Simulation summary

Y3Rh2AgIn3 in P-62m, no. 189 / r²SCAN / unscreened Drude plasma energy: 4.11 eV / minimum Drude plasma frequency over polarization directions: 3.41 eV / lowest plasmon frequency: 12.20 eV / localised surface plasmon Q factor (−ε1/ε2) for 633 nm light: 0.02 / absorptance averaged over the solar spectrum in the opaque limit: 41 % / T_lum (film thickness 10 nm): 25 %
ScZn2Ga3 in Cmmm / r²SCAN / unscreened Drude plasma energy: 6.58 eV / minimum Drude plasma frequency over polarization directions: 6.06 eV / lowest plasmon frequency: 14.16 eV / localised surface plasmon Q factor (−ε1/ε2) for 633 nm light: 0.24 / absorptance averaged over the solar spectrum in the opaque limit: 31 % / T_lum (film thickness 10 nm): 10 %
Y5Sc4 in I4/mmm, no. 139 / r²SCAN / unscreened Drude plasma energy: 2.06 eV / minimum Drude plasma frequency over polarization directions: 1.89 eV / lowest plasmon frequency: 12.33 eV / localised surface plasmon Q factor (−ε1/ε2) for 633 nm light: 0.24 / absorptance averaged over the solar spectrum in the opaque limit: 44 % / T_lum (film thickness 10 nm): 33 %
Ba4ZnIn3 in P4/mmm, no. 123 / r²SCAN / unscreened Drude plasma energy: 3.92 eV / minimum Drude plasma frequency over polarization directions: 3.31 eV / lowest plasmon frequency: 8.63 eV / localised surface plasmon Q factor (−ε1/ε2) for 633 nm light: 0.65 / absorptance averaged over the solar spectrum in the opaque limit: 37 % / T_lum (film thickness 10 nm): 36 %
Sr2Cu2Zn15 in R-3m / r²SCAN / unscreened Drude plasma energy: 4.79 eV / minimum Drude plasma frequency over polarization directions: 4.34 eV / lowest plasmon frequency: 11.90 eV / localised surface plasmon Q factor (−ε1/ε2) for 633 nm light: 0.62 / absorptance averaged over the solar spectrum in the opaque limit: 26 % / T_lum (film thickness 10 nm): 19 %
Y4Rh3Si in Pmm2 / r²SCAN / unscreened Drude plasma energy: 2.27 eV / minimum Drude plasma frequency over polarization directions: 1.36 eV / lowest plasmon frequency: 13.36 eV / localised surface plasmon Q factor (−ε1/ε2) for 633 nm light: 0.13 / absorptance averaged over the solar spectrum in the opaque limit: 41 % / T_lum (film thickness 10 nm): 22 %
Ca2PtGe2 in P4/mbm, no. 127 / r²SCAN / unscreened Drude plasma energy: 3.22 eV / minimum Drude plasma frequency over polarization directions: 2.03 eV / lowest plasmon frequency: 14.66 eV / absorptance averaged over the solar spectrum in the opaque limit: 55 % / T_lum (film thickness 10 nm): 30 % / width of the photon-energy range with hyperbolic dispersion: 0.00 eV
YNiAl6 in P4/mmm, no. 123 / r²SCAN / unscreened Drude plasma energy: 4.42 eV / minimum Drude plasma frequency over polarization directions: 4.34 eV / lowest plasmon frequency: 15.14 eV / absorptance averaged over the solar spectrum in the opaque limit: 40 % / T_lum (film thickness 10 nm): 17 % / width of the photon-energy range with hyperbolic dispersion: 0.00 eV